Simulation summary

With r²SCAN, we obtain for HfZrZn4 (space group F-43m) a total DOS at the Fermi energy calculated with SOC of 0.45 per eV per atom and a cohesive energy with SOC of 3.24 eV atom⁻¹.
With r2SCAN+rVV10, we obtain for Rb(O2)4 (space group C2/m, no. 12) a slope of ln(magnetic moment) vs. ln(volume) of 0.28 and a B of 14.4 GPa.
With r2SCAN+U, we obtain for Bi2CoAlO6 (space group R3) a principal EFG component V_zz at the Al site of 0.40 ×10²¹ V/m², a η_Q(Al) of 0.00, a magnitude of the Al quadrupole coupling constant of 1.43 MHz, a highest pure quadrupole resonance frequency of aluminum of 0.430 MHz, a principal EFG component V_zz at the Co site of -0.23 ×10²¹ V/m² and a η_Q(Co) of 0.00.
With r2SCAN+U, we obtain for ZnNi9O10 (space group P-1, no. 2) a 3d orbital population per Zn atom (occupied states) of 9.9, a normalized first moment of the occupied Zn 3d projected density of states about the VBM of -4.89 eV, a 3d orbital population per Ni atom (occupied states) of 8.2, a normalized first moment of the occupied Ni 3d projected density of states about the VBM of -2.84 eV, a 2p orbital population per O atom (occupied states) of 5.3 and a normalized first moment of the occupied O 2p projected density of states about the VBM of -3.38 eV.
Calculations on MnPtCr2O8 (space group Cmmm) with r2SCAN+U (remark: metallic, and in good metals electrons carry most of the heat) yield a Pugh ratio (K/G) of 2.33, a longitudinal speed of sound of 7.48 km/s, a shear wave velocity of 3.91 km/s, a mean sound velocity v_m of 4.37 km/s, a T_D of 608 K and a minimum phonon thermal conductivity of 1.9 W/m-K.
Calculations on Sr2NiAgN (space group P4/mmm, no. 123) with r²SCAN yield a cell volume per atom of 21.1 A^3/atom.
With r²SCAN, we obtain for Ag2PdSnF8 (space group P-1) a single-crystal elastic constant C44 of 11.2 GPa, a single-crystal elastic constant C55 of 8.3 GPa, a single-crystal elastic constant C66 of 20.6 GPa, a single-crystal elastic constant C14 of 0.8 GPa, a single-crystal elastic constant C15 of -1.8 GPa and a single-crystal elastic constant C16 of -0.2 GPa.
With r²SCAN, we obtain for Ti5NbIn6 (space group Immm, no. 71) a shortest Ti–Nb bond length of 2.95 Å, a d_NN(In–In) of 2.96 Å and a d_NN(Ti–Ti) of 2.98 Å.